DFT results

Formula; Symmetry; Theory; Frequency of the most intense IR-active phonon [cm^-1]; Absolute infrared intensity of the most intense band [km/mol]; sum of infrared (IR) band intensities [km/mol]; Highest LO frequency of the IR-active modes [cm^-1]; expt.
rhombohedral InBi3Se6; R3m; r2SCAN+rVV10 and r2SCAN; 87; 1588; 4163; 193; -
trigonal AlBaSiH; P3m1; DFT-r2SCAN; 870; 3511; 7485; 1364; -
trigonal Nd2O2Se; P-3m1; DFT-r2SCAN; 331; 2123; 3733; 534; -
monoclinic Ag5YBa2S6; C2/m; DFT-r2SCAN; 166; 968; 4275; 334; -
trigonal V2TbK2RbO8; P-3m1; DFT-r2SCAN; 759; 6467; 11051; 996; -
orthorhombic YOS; Cmce; DFT-r2SCAN; 353; 593; 1955; 554; -
monoclinic NbCa5N5; Cm; DFT-r2SCAN; 575; 1708; 11602; 821; -
monoclinic AgSeO3; C2/m; r2SCAN+rVV10 and HSE06; 601; 1035; 2811; 821; -
Tm2Mn2O7; Fd-3m; r2SCAN+U and HSE06; 451; 6800; 12152; 721; -
hexagonal K2GeF6; P63mc; DFT-r2SCAN; 591; 540; 1575; 641; -
orthorhombic Mo3Y2O12; Pba2; DFT-r2SCAN; 859; 2657; 14354; 1005; -
β-V2Cu2O7; C2/c; r2SCAN and HSE06; 755; 3484; 10931; 1020; -
monoclinic RuBa2O2Se2; C2/m; r2SCAN and HSE06; 503; 2303; 4545; 632; -
rhombohedral Al2S3; R-3c; DFT-r2SCAN; 359; 1654; 3843; 487; -
rhombohedral InBi3S6; R3m; r2SCAN+rVV10 and r2SCAN; 101; 3039; 7018; 279; -
orthorhombic V2MgO6; Amm2; DFT-r2SCAN; 318; 2597; 8601; 1106; -
rhombohedral RhHgF6; R-3; r2SCAN and HSE06; 553; 1240; 2302; 650; -
rhombohedral Lu2O3; R-3c; DFT-r2SCAN; 288; 1817; 3990; 609; -
trigonal BiGeTe3; P-31m; r2SCAN+rVV10 and r2SCAN; 76; 724; 1099; 232; -
cubic CaO; Pm-3m; DFT-r2SCAN; 153; 1612; 1612; 540; CaO (rocksalt, Fm-3m): zone-centre LO phonon = 570 cm⁻¹
monoclinic YSbF8; P21/m; DFT-r2SCAN; 616; 330; 2361; 722; -
Ba3Bi2Te2S4; R-3m; r2SCAN+rVV10 and r2SCAN; 161; 2042; 5662; 266; -
monoclinic Mn2Ca11N10; Cm; r2SCAN and HSE06; 591; 3230; 25161; 886; -
monoclinic Ba2GeSe2S2; P21/m; r2SCAN+rVV10 and r2SCAN; 286; 272; 1551; 409; -
monoclinic In2CaBa2P4; C2/m; r2SCAN+rVV10 and r2SCAN; 224; 962; 4844; 349; -
Ti(AsO4)F; C2/c; DFT-r2SCAN; 796; 1694; 9429; 990; -
orthorhombic CsGeB3O7; Pna21; DFT-r2SCAN; 1217; 2379; 9204; 1523; -
trigonal BiGeSbO6; P312; DFT-r2SCAN; 388; 2749; 8729; 709; -
trigonal CoGeTeO6; P-31c; r2SCAN+U and HSE06; 546; 2140; 5704; 752; -
Sr2InTaO6; P21/c; DFT-r2SCAN; 581; 1205; 9973; 726; -
SeS2; C2; r2SCAN+rVV10 and r2SCAN; 314; 15.3; 27.4; 461; -
trigonal InSiO3; P-31m; DFT-r2SCAN; 607; 2731; 4401; 921; -